{"formula": "orthorhombic LiAgGa2S4", "sg": "#42", "xc": "DFT-LDA", "calculated bandgap [eV]": 1.37}
{"formula": "zinc blende ZnSe(1 1 0) slab", "sg": "#216", "case": "10.0 Å thick film", "observed": "bulk ZnSe (F-43m): band gap 2.69 eV (bulk, UV-Vis absorption)", "xc": "HSE06@PBE", "calculated bandgap [eV]": 2.76}